Calculated properties

formula & space group & system & theory & remark & E_form [eV] \\
\hline
UBC & Cmcm, no. 63 & V_B^0, 24-atom cell, from the pure elements & BEEF-vdW & doubtful: it includes the strain energy of another functional's geometry & 2.95 \\
Ca6Ge2O & P21/c, no. 14 & N_i^0, 36-atom cell, from the pure elements & r2SCAN & doubtful & -3.44 \\
Pd3Ag2S (palladium silver sulfide) & P4132, no. 213 & Pd_S^0, 24-atom cell, from the pure elements & MS-PBEl & doubtful: it includes the strain energy of another functional's geometry & 2.06 \\
Cd6ZnS2Se5 & R3m, no. 160 & V_Cd^0 (site 5 of 6), 42-atom cell, from the pure elements & HSE06 & doubtful: it includes the strain energy of another functional's geometry & 4.96 \\
rhombohedral Ge4Sb2Te7 & - & V_Ge^0 (site 2 of 2), 52-atom cell, from the pure elements & HSE06 & doubtful: it includes the strain energy of another functional's geometry & 0.34 \\
MgRh4NiIn2 intermetallic & P4/mmm, no. 123 & V_Ni^0, 32-atom cell, from the pure elements & r2SCAN & - & 1.60 \\
BaFeRhP2 (barium iron rhodium phosphide) & I-4m2, no. 119 & Fe_Rh^0, 25-atom cell, from the pure elements & vdW-DF-cx & doubtful: it includes the strain energy of another functional's geometry & 0.10 \\
Au3Sb2 (gold antimonide) & P21/c, no. 14 & Sb_i^0, 30-atom cell, Sb-rich & PBEsol & doubtful: the cell, or its vacuum, may be too small for this result & 0.51 \\